ωB97M-V/SMD//B3LYP-D4 run on the aqueous oxidation of the Ge-H bond of GeH3-H by peracetic acid, 3 further explicit waters, etchant at 1 mol/L, one-step oxidation (remark: this method missed its lab check; the change with temperature is unreliable; B3LYP-D4 and ωB97M-V disagree, so the saddle may be misplaced; probably too high, as this functional overestimates saddles with a long O-O bond; ωB97M-V's barriers for Ge and SiGe are far above those from measured etch rates) finished: maximum Gibbs energy rise from the reactants or any minimum to a later transition state at 80 °C = 143.2 kJ mol⁻¹, log10 of the reaction rate per bond in 1/s from the Eyring equation at 80 °C with 1 M etchant = -8.3
ωB97M-V/SMD//B3LYP-D4 run on the aqueous cleavage of the Si-H bond of Si(GeH3)F2-H (a cluster model of SiGe) by water, 3 further explicit waters, in pure water, associative path (remark: this method missed its lab check; the change with temperature is unreliable) finished: maximum Gibbs energy rise from the reactants or any minimum to a later transition state at 80 °C = 75.2 kJ mol⁻¹, log10 of the reaction rate per bond in 1/s from the Eyring equation for pure water at 80 °C = 1.7, maximum Gibbs energy rise from the reactants or any minimum to a later transition state at 160 °C = 87.7 kJ mol⁻¹, log10 of the reaction rate per bond in 1/s from the Eyring equation for pure water at 160 °C = 2.4
ωB97M-V/SMD//B3LYP-D4 run on aqueous cleavage of the Ga-O bond of Ga(OH)2(H2O)-OSn(OH)3 (a cluster model of an oxide of In, Ga, Zn or Sn, such as IGZO or ITO) by oxalic acid, 3 additional explicit water molecules, 1 M etchant, pathway in which the metal first binds the incoming group (remark: this method missed its lab check; the change with temperature is unreliable; the metal has fewer neighbors than in many solids, so may react far more easily than its film; the metal may hold too few waters; ωB97M-V's barriers on metals are below measured ones; forms with a further bridge, which can be much lower, were left out) finished: maximum Gibbs energy rise from the reactants or any minimum to a later transition state at 80 °C = 61.9 kJ mol⁻¹, log10 of the reaction rate per bond in 1/s from the Eyring equation at 80 °C with 1 M etchant = 3.7
ωB97M-V/SMD//B3LYP-D4 run on aqueous Si–N hydrolysis of the Si(OH)3-NH2 cluster model of SiN_x with water as the attacking species, 1 further explicit water, in pure water, associative path (remark: this method missed its lab check; the change with temperature is unreliable; ωB97M-V's Si-N barriers are far below those from measured etch rates) finished: maximum Gibbs energy rise from the reactants or any minimum to a later transition state at 80 °C = 77.1 kJ mol⁻¹, log10 of the reaction rate per bond in 1/s from the Eyring equation for pure water at 80 °C = 1.5, maximum Gibbs energy rise from the reactants or any minimum to a later transition state at 160 °C = 91.0 kJ mol⁻¹, log10 of the reaction rate per bond in 1/s from the Eyring equation for pure water at 160 °C = 2.0
ωB97M-V/SMD//B3LYP-D4 run on nucleophilic cleavage by F⁻ of the Si–N bond in the Si(OH)2F-NHSiH3 cluster model of Si3N4 in aqueous media, 3 extra explicit H2O, [etchant] = 1 M, associative pathway (remark: this method missed its lab check; the change with temperature is unreliable; ωB97M-V's Si-N barriers are far below those from measured etch rates) finished: maximum Gibbs energy rise from the reactants or any minimum to a later transition state at 80 °C = 71.1 kJ mol⁻¹, log10 of the reaction rate per bond in 1/s from the Eyring equation at 80 °C with 1 M etchant = 2.4
ωB97M-V/SMD//B3LYP-D4 run on aqueous-phase reaction of OH⁻ with GeH2(OH)-GeH3 (Ge cluster model) that breaks the Ge-Ge bond, 3 extra explicit H2O, [etchant] = 1 M, associative pathway (remark: this method missed its lab check; the change with temperature is unreliable; ωB97M-V's barriers for Ge and SiGe are far above those from measured etch rates) finished: maximum Gibbs energy rise from the reactants or any minimum to a later transition state at 80 °C = 88.0 kJ mol⁻¹, log10 of the reaction rate per bond in 1/s from the Eyring equation at 80 °C with 1 M etchant = -0.1
ωB97M-V/SMD//B3LYP-D4 run on the aqueous cleavage of the Si-O bond of Si((CH2)3NH2)(OH)2-OSiH3 (a cluster model of a low-k film or a silane's monolayer) by water, 3 further explicit waters, in pure water, associative path (remark: this method missed its lab check; the change with temperature is unreliable) finished: maximum Gibbs energy rise from the reactants or any minimum to a later transition state at 80 °C = 74.5 kJ mol⁻¹, log10 of the reaction rate per bond in 1/s from the Eyring equation for pure water at 80 °C = 1.9, maximum Gibbs energy rise from the reactants or any minimum to a later transition state at 160 °C = 88.9 kJ mol⁻¹, log10 of the reaction rate per bond in 1/s from the Eyring equation for pure water at 160 °C = 2.2
ωB97M-V/SMD//B3LYP-D4 run on aqueous cleavage of the Si-Si bond of SiH3-SiH3 (a cluster model of silicon) by water (helped by ethylenediamine), 3 extra explicit H2O, [etchant] = 1 M, associative pathway (remark: this method missed its lab check; the change with temperature is unreliable) finished: maximum Gibbs energy rise from the reactants or any minimum to a later transition state at 80 °C = 80.0 kJ mol⁻¹, log10 of the reaction rate per bond in 1/s from the Eyring equation at 80 °C with 1 M etchant = 1.0
ωB97M-V/SMD//B3LYP-D4 run on F⁻-mediated splitting of SiHF2-GeH3 (SiGe model cluster) at its Si–Ge bond under aqueous conditions, 3 extra explicit H2O, [etchant] = 1 M, associative pathway (remark: this method missed its lab check; the change with temperature is unreliable; ωB97M-V's barriers for Ge and SiGe are far above those from measured etch rates) finished: maximum Gibbs energy rise from the reactants or any minimum to a later transition state at 80 °C = 50.2 kJ mol⁻¹, log10 of the reaction rate per bond in 1/s from the Eyring equation at 80 °C with 1 M etchant = 5.4
ωB97M-V/SMD//B3LYP-D4 run on the aqueous cleavage of the Si-N bond of Si(NH2)2(OH)-NHSiH3 (a cluster model of silicon nitride) by water (helped by H2SO4), 3 further explicit waters, etchant at 1 mol/L, its parts already together, associative path (remark: this method missed its lab check; the change with temperature is unreliable; probably overstates the barrier, as another protonated group would leave first; ωB97M-V's Si-N barriers are far below those from measured etch rates) finished: maximum Gibbs energy rise from the reactants or any minimum to a later transition state at 80 °C = 41.9 kJ mol⁻¹, log10 of the reaction rate per bond in 1/s from the Eyring equation at 80 °C with the preassociated etchant complex at 1 M = 6.7, maximum Gibbs energy rise from the reactants or any minimum to a later transition state at 160 °C = 41.6 kJ mol⁻¹, log10 of the reaction rate per bond in 1/s from the Eyring equation at 160 °C with the preassociated etchant complex at 1 M = 7.9
ωB97M-V/SMD//B3LYP-D4 run on the aqueous cleavage of the Si-Si bond of Si(BH3⁻)(SiH3)(OH)-SiH3 (a cluster model of silicon with boron) by water, 3 further explicit waters, in pure water, direct path with no adduct (remark: this method missed its lab check; the change with temperature is unreliable) finished: maximum Gibbs energy rise from the reactants or any minimum to a later transition state at 80 °C = 119.1 kJ mol⁻¹, log10 of the reaction rate per bond in 1/s from the Eyring equation for pure water at 80 °C = -4.7, maximum Gibbs energy rise from the reactants or any minimum to a later transition state at 160 °C = 132.1 kJ mol⁻¹, log10 of the reaction rate per bond in 1/s from the Eyring equation for pure water at 160 °C = -3.0
ωB97M-V/SMD//B3LYP-D4 run on the aqueous oxidation of the Si-Si bond of Si(OH)3-SiH3 (a cluster model of silicon) by HO2⁻, 4 further explicit waters, etchant at 1 mol/L, multistep oxidation (remark: this method missed its lab check; the change with temperature is unreliable) finished: maximum Gibbs energy rise from the reactants or any minimum to a later transition state at 80 °C = 42.4 kJ mol⁻¹, log10 of the reaction rate per bond in 1/s from the Eyring equation at 80 °C with 1 M etchant = 6.6
ωB97M-V/SMD//B3LYP-D4 run on the aqueous cleavage of the Si-N bond of Si(NH2)2F-NHSiH3 (a cluster model of silicon nitride) by water (helped by HF), 3 further explicit waters, etchant at 1 mol/L, associative path (remark: this method missed its lab check; the change with temperature is unreliable; ωB97M-V's Si-N barriers are far below those from measured etch rates) finished: maximum Gibbs energy rise from the reactants or any minimum to a later transition state at 80 °C = 39.7 kJ mol⁻¹, log10 of the reaction rate per bond in 1/s from the Eyring equation at 80 °C with 1 M etchant = 7.0
ωB97M-V/SMD//B3LYP-D4 run on the aqueous cleavage of the Si-O bond of Si(OH)2(O⁻)-OSiH3 (a cluster model of SiO2 in an alkali) by H3PO4, 3 further explicit waters, etchant at 1 mol/L, associative path (remark: this method missed its lab check; the change with temperature is unreliable) finished: maximum Gibbs energy rise from the reactants or any minimum to a later transition state at 80 °C = 66.1 kJ mol⁻¹, log10 of the reaction rate per bond in 1/s from the Eyring equation at 80 °C with 1 M etchant = 3.1, maximum Gibbs energy rise from the reactants or any minimum to a later transition state at 160 °C = 68.8 kJ mol⁻¹, log10 of the reaction rate per bond in 1/s from the Eyring equation at 160 °C with 1 M etchant = 4.7
ωB97M-V/SMD//B3LYP-D4 run on water attack on cluster-modeled SiCN (Si(OH)3-NHCH3) with Si-N bond rupture in aqueous solution, 3 additional explicit water molecules, pure water, associative mechanism (remark: this method missed its lab check; the change with temperature is unreliable; ωB97M-V's Si-N barriers are far below those from measured etch rates) finished: maximum Gibbs energy rise from the reactants or any minimum to a later transition state at 80 °C = 62.3 kJ mol⁻¹, log10 of the reaction rate per bond in 1/s from the Eyring equation for pure water at 80 °C = 3.7, maximum Gibbs energy rise from the reactants or any minimum to a later transition state at 160 °C = 78.0 kJ mol⁻¹, log10 of the reaction rate per bond in 1/s from the Eyring equation for pure water at 160 °C = 3.6
ωB97M-V/SMD//B3LYP-D4 run on aqueous cleavage of the Si-P bond of SiH2(OH)-PH2 (a cluster model of phosphorus-doped silicon) by HF2⁻, 3 extra explicit H2O, [etchant] = 1 M, associative pathway (remark: this method missed its lab check; the change with temperature is unreliable; rough, as its top isn't a saddle) finished: maximum Gibbs energy rise from the reactants or any minimum to a later transition state at 80 °C = 59.1 kJ mol⁻¹, log10 of the reaction rate per bond in 1/s from the Eyring equation at 80 °C with 1 M etchant = 4.1